DFT results

formula  space group  functional  energy of formation [eV/atom]
MnLa3C3  Cmcm, No. 63  r²SCAN  -0.20
Ce$_2$HCl$_3$  C2/m  r2SCAN+U  -2.01
TiZnInGa  Pmmm  r²SCAN  -0.26
Tl3YPu2S6  C2/m  r2SCAN+rVV10  -1.59
Sr$_2$In$_7$  P$\bar{3}$m1  r²SCAN  -0.43
Y$_2$PdIn  P4/mmm  r²SCAN  -0.76
AgAuF4  C2/c  r2SCAN+rVV10  -1.25
Zr6NiSn2  P-62m  r²SCAN  -0.48
manganese(III) sulfide  C2/m  r²SCAN  -0.90
Ta$_5$Pd$_2$  I4/mmm  r²SCAN  -0.23
Ca2Tc3O8  C2/m  r²SCAN  -2.23
Sc$_3$Sn$_4$  Cmcm  r²SCAN  -0.53